Simulation summary

When tetragonal Y2CuZn3Al4 (P-4m2) is calculated with DFT (r2SCAN), the elastic constant C11 is 154 GPa, the elastic constant C12 is 42.1 GPa, the elastic constant C13 is 68.0 GPa, the elastic constant C33 is 137 GPa, the elastic constant C44 is 49.0 GPa and the elastic constant C66 is 52.9 GPa.
When triclinic In2CrF6 (P-1) is calculated with r²SCAN+U, the elastic constant C24 is -2.2 GPa, the elastic constant C25 is -9.7 GPa, the elastic constant C26 is -4.6 GPa, the elastic constant C34 is 4.8 GPa, the elastic constant C35 is 1.3 GPa and the elastic constant C36 is -2.7 GPa.
When tetragonal YbCoGa5 (P4/mmm) is calculated with DFT (r2SCAN), the elastic constant C11 is 190 GPa, the elastic constant C12 is 32.8 GPa, the elastic constant C13 is 54.0 GPa, the elastic constant C33 is 171 GPa, the elastic constant C44 is 66.0 GPa and the elastic constant C66 is 53.9 GPa.
When MoAlB MAB phase (Cmcm) is calculated with DFT (r2SCAN), the elastic constant C44 is 205 GPa, the elastic constant C55 is 173 GPa and the elastic constant C66 is 183 GPa.
We ran DFT (r2SCAN) on ErNiGa (Pnma) and found that its elastic constant C11 is 152 GPa, its elastic constant C12 is 49.8 GPa, its elastic constant C13 is 81.8 GPa, its elastic constant C22 is 180 GPa, its elastic constant C23 is 104 GPa and its elastic constant C33 is 151 GPa.
We ran r²SCAN+rVV10 on monoclinic Y6Bi3TeSe2 (C2/m) and found that its elastic constant C46 is 22.8 GPa.
When tetragonal BaIn (I4/mmm) is calculated with DFT (r2SCAN), the elastic constant C11 is 49.1 GPa, the elastic constant C12 is 9.1 GPa, the elastic constant C13 is 18.4 GPa, the elastic constant C33 is 43.4 GPa, the elastic constant C44 is 13.3 GPa and the elastic constant C66 is 11.4 GPa.
We ran r²SCAN+rVV10 on C7H8ClN3O4 (Cc) and found that its elastic constant C46 is 1.6 GPa.
We ran DFT (r2SCAN) on Ca4SiN4 (P21/c) and found that its elastic constant C44 is 28.8 GPa, its elastic constant C55 is 63.0 GPa, its elastic constant C66 is 64.8 GPa, its elastic constant C15 is 5.7 GPa, its elastic constant C25 is 13.8 GPa and its elastic constant C35 is 8.6 GPa.
We ran DFT (r2SCAN) on tetragonal CuSn4 (P4/mmm) and found that its elastic constant C11 is 83.3 GPa, its elastic constant C12 is 52.8 GPa, its elastic constant C13 is 41.4 GPa, its elastic constant C33 is 105 GPa, its elastic constant C44 is 5.6 GPa and its elastic constant C66 is 30.7 GPa.
We ran DFT (r2SCAN) on tetragonal tricopper silicide (I4/mmm) and found that its elastic constant C11 is 219 GPa, its elastic constant C12 is 133 GPa, its elastic constant C13 is 133 GPa, its elastic constant C33 is 220 GPa, its elastic constant C44 is 85.3 GPa and its elastic constant C66 is 84.2 GPa.
We ran r²SCAN+U on BaNiFeF7 (Cc) and found that its elastic constant C44 is 44.3 GPa, its elastic constant C55 is 31.6 GPa, its elastic constant C66 is 27.2 GPa, its elastic constant C15 is 2.1 GPa, its elastic constant C25 is -0.2 GPa and its elastic constant C35 is 3.7 GPa.